Task: estimate the r2SCAN+rVV10 result for HCOOH adsorbed on OH-terminated amorphous HfO2 (6.7 OH nm⁻²) (in-plane cell area 1.19 nm²) (remark: not checked against measurements; one patch of a glass that a learned potential made).
Answer: adsorption energy of the intact molecule, negative when bound -1.24 eV

Task: estimate the RPBE//rev-vdW-DF2 result for the reaction SiH* → H* + Si* on Mo(110) precovered with 10.7 F per nm² (1.12 nm² cell) (remark: not checked against measurements; the layer rearranges into a higher form than its reference, and a lower one may exist; the layer has a lower arrangement that the search missed).
Answer: reaction energy for separately adsorbed reactants and products -0.12 eV

Q: What does r²SCAN give for an O atom (bonded to 2 In and 1 Ga; 3.93 Å from the defect) at interstitial H (charge +1; as a hydroxyl; nearest metals Zn at 2.3 Å, Zn at 2.3 Å, Zn at 2.5 Å, In at 2.6 Å and Ga at 2.9 Å) in glassy InGaZnO4 (remark: not checked against measurements; a learned potential made the glass; without the cell's charged background, about 0.2 eV higher per unit of positive charge; with the core hole its sign may differ)?
A: The ΔEB(O 1s, initial state) with respect to the pristine-film O average is -0.23 eV and the O 1s BE shift (initial state only, same atom, defective minus pristine) is 0.10 eV.

Task: estimate the optB88-vdW//rev-vdW-DF2 result for the reaction CH3OH* → CH3O* + H* on Ru(10-15) (remark: not checked against measurements).
Answer: reaction energy for separately adsorbed reactants and products -0.83 eV

Task: estimate the GGA-PBEsol result for wurtzite AlN with 41.7% Sc on the cation sublattice, the Sc atoms occupying only every other basal plane (mechanically free, Al28Sc20N48 cell, lowest of the unconstrained pathways found for reversing the polarization of 48 formula units) (remark: not checked against measurements).
Answer: switching barrier Eb 67.2 meV per formula unit

Q: What does r2SCAN on HSE06 geometries give for Mg on Si's site next to N on O's site in alpha-quartz SiO2 [P3221] (charge +1, spin 1, about C1 symmetry, nucleus: O with 1 N at 1.25 Å and 1 Si at 1.83 Å, 1.25 Å from the atom with the most spin) (remark: in a test radical the isotropic part was over 25% off the all-electron value)?
A: The Fermi contact hyperfine coupling a_iso of ¹⁷O is -38.5 MHz and the ¹⁷O anisotropic hfi parameter (A∥ − a)/2 is 22.0 MHz.

Task: estimate the harmonic transition-state theory on optB88-vdW//rev-vdW-DF2 result for the surface step C2H4* + O* → CH2CH* + OH* on the (111) face of nickel (remark: the same calculation in rev-vdW-DF2 missed its lab check on barriers).
Answer: common logarithm of the rate constant of the forward reaction in s⁻¹ per site, at 200 °C and unit coverages 0.5, common logarithm of the rate constant of the forward reaction in s⁻¹ per site, at 300 °C and unit coverages 2.7, common logarithm of the rate constant of the forward reaction in s⁻¹ per site, at 400 °C and unit coverages 4.2 and log10 of the reverse rate coefficient in s⁻¹ per surface site at 300 °C, for unit coverages of the reacting species 4.7

Task: estimate the r²SCAN result for GaAs (F-43m) with Se on 3.12% of the As sites (6.9×10²⁰ cm⁻³) (periodic array of neutral dopants, at the undoped r2SCAN lattice, no spin-orbit coupling) (remark: the same calculation in HSE06 missed its lab check).
Answer: theoretical bandgap shift upon doping, measured between the host-like band edges -0.031 eV

Q: What does GGA-PBEsol give for In_i migration in diamond cubic Si (path: the lowest for long-range travel, charge +1)?
A: The diffusion energy barrier is 1.10 eV.

Task: estimate the DD-PBE0 result for interstitial oxygen in amorphous indium gallium oxide (In:Ga = 1:2) (EF = E_CBM, μ_O = ½E(O2), peroxide site, bond lengths at q = 0: O(1)–Ga 1.95 Å, O(1)–In 2.20 Å, O(2)–Ga 2.02 Å, O(2)–In 2.17 Å) (remark: a learned potential made the glass; not checked against measurements, and a related check on crystals missed; one site in one model).
Answer: formation energy in charge state 0 0.31 eV and formation energy in charge state -2 -2.65 eV

Task: estimate the r2SCAN+rVV10 result for F-bearing a-Al2O3 + 5.4 HF(ads)/nm² in a rearranged geometry (1.11 nm² slab cell) (remark: a rebuilt layer, which a real surface needn't reach; one patch of a glass that a learned potential made).
Answer: number of cleaved back bonds in the supercell 7

Task: estimate the transition-state theory with Eckart tunneling on PW6B95-D3(BJ)//ωB97X-D3(BJ) result for the gas-phase oxidative addition Ru(chd)(CO)2 + CH4 → RuH(CH3)(chd)(CO)2 (chd: 1,3-cyclohexadiene) (remark: the same calculation in ωB97M-V missed its lab check on rates; may be far slower at low pressure).
Answer: log₁₀[k∞(100 °C)/(cm³ molec⁻¹ s⁻¹)] -24.3, log₁₀[k∞(200 °C)/(cm³ molec⁻¹ s⁻¹)] -21.9, log₁₀[k∞(300 °C)/(cm³ molec⁻¹ s⁻¹)] -20.4 and log₁₀[k∞(400 °C)/(cm³ molec⁻¹ s⁻¹)] -19.3

Q: What does PBE0-D3(BJ)//ωB97X-D3(BJ) give for the gas-phase dissociative electron attachment e⁻ + Si2F6 → SiF3SiF2 + F⁻ (parent molecule: hexafluorodisilane) (remark: not checked against measurements)?
A: The thermodynamic threshold (T = 0 K) is 3.34 eV.

Q: What does rev-vdW-DF2 on r2SCAN+rVV10 geometries give for one He atom in phosphosilicate glass with one P to eight Si (modelled as Si32P4O74) (at one cell's lowest site, centred 3.26 Å from the nearest atom of the undisturbed glass, closest contact He to O 3.26 Å) (remark: not checked against measurements; the glass is a bond-switching model)?
A: The dissolution energy (referenced to the free gas, negative if favorable) is -0.07 eV.